Q: What does HSE06 give for self-trapped holes (a peroxide at charge +2) in amorphous In-Zn oxide (In:Zn = 1:1) (on atoms within a few Å of an O site at the top of the valence band, originally bonded to Zn at 1.90 Å, Zn at 1.92 Å, In at 2.13 Å) (remark: a learned potential made the glass; not checked against measurements, and a related check on crystals missed; a single hole may be bound too weakly; one site in one model; includes a lasting rearrangement of the glass)?
A: The transition level ε(2+/+) measured down from the CBM is 0.81 eV and the transition level ε(2+/+) measured from the VBM is 1.14 eV.

Task: estimate the r2SCAN ΔSCF on HSE06 geometries result for a C atom (bonded to 1 F at 1.33 Å and 3 Si at 1.99 to 2.03 Å; bonded to the added F; 0.4 Å into the amorphous SiO2 from the interface at the Si face (0001) of 4H-SiC) at a C dangling bond (backed by three Si, a C adatom over a second-layer C) with added F (charge 0; 1.1 Å into the amorphous SiO2 from the interface at the Si face (0001) of 4H-SiC) in a stack of SiO2 on the (0001) and (000-1) surfaces of 4H-SiC (remark: atoms' shifts narrowly missed their lab check; one small model of the interface).
Answer: C 1s core-level shift (CLS) referenced to the same atom in the defect-free cell 2.03 eV

Task: estimate the r2SCAN+rVV10 result for the reaction NH3(g) → NH2* + H* (dissociative adsorption; NH2 goes to the Si adatom and H to the Si rest atom) at an adatom and the nearest rest atom (bare Si and bare Si) on clean Si(111)-2×2 with adatoms (1.54 nm² surface cell).
Answer: outward dipole moment of the cell at the transition state relative to the unreacted surface 0.51 e Å, Hirshfeld charge Q_Hirsh (reacting N, TS) -0.18 e, Hirshfeld charge Q_Hirsh (reacting H, TS) 0.01 e and change in the cell's outward dipole (with the products adsorbed, from the surface before the step) 0.38 e Å

Task: estimate the PBEsol + Kubo-Greenwood result for amorphous Ta36Si24N40 (melt-quenched, atoms at rest) (remark: the same calculation in r2SCAN missed its lab check on glasses; the true value may be far higher, owing to localization; such Si-rich glasses come out far too low; a learned potential made the glass).
Answer: ρ(T → 0) 312 micro-ohm cm

Task: estimate the r2SCAN+rVV10 result for the tetragonal polymorph of Hf0.5Zr0.5O2 (P42/nmc) with titanium replacing 12.5% of the host cations (unstressed, disorder represented by a single Hf14Zr14Ti4O64 quasirandom cell) (remark: this method missed its lab check; the tetragonal cell is distorted, and is tetragonal only on average).
Answer: energy referenced to the polar Pca21 structure 25.5 meV per formula unit

Q: What does RPBE//rev-vdW-DF2 give for the (103) face of molybdenum disilicide (#139) (axes: 3.2 × 3.2 × 7.9 Å) (remark: not checked against measurements)?
A: The surface energy is 2.1 J m-2.

Task: estimate the harmonic transition-state theory on RPBE//rev-vdW-DF2 result for the reaction Rh(cod)(Cp)* → Rh(Cp)* + cod* on Rh(211) (cod: 1,5-cyclooctadiene) (remark: DFT didn't follow the whole path).
Answer: log10 of the site-normalized backward rate constant in s⁻¹ at unit coverages, 300 °C -8.2 and log₁₀ of the surface reaction probability per collision from the gas phase at 300 °C -8.3

Q: What does LDA + Kubo-Greenwood on PBEsol geometries give for Si lattice sites left vacant at random in rhodium silicide (#62) (mean over directions with stationary atoms, defect-to-lattice-site ratio 6.0:100, or 12% of the silicon positions) (remark: not checked against measurements; may be somewhat high, as the method gives the perfect crystal a resistivity too; the host has few or slow carriers, so it may be off severalfold; a cell changed shape, which a film might not allow)?
A: The residual (zero-temperature) resistivity is 181 micro-ohm cm and the ratio of residual resistivity ρ_0 to defect content is 30 μΩ cm per % of sites.